Simulation summary

Task: estimate the RPBE//rev-vdW-DF2 result for AlH(CH3)2Cl* + Cu* → Al(CH3)2Cl* + CuH* on Al-terminated θ-CuAl2(001) (remark: this method puts whole depositions too far uphill; an adsorbate has partly split; the surface itself rearranges).
Answer: ΔE_rxn (species adsorbed separately) -0.18 eV